{"compound": "La₂Rh₃InGe₄", "space_group": "P4̄m2, no. 115", "method": "DFT-r2SCAN", "volume [Å³ per atom]": 19.7}
{"compound": "NbMn₃", "space_group": "R3̄m, no. 166", "method": "DFT-r2SCAN", "net magnetic moment [μB per atom]": 0.00}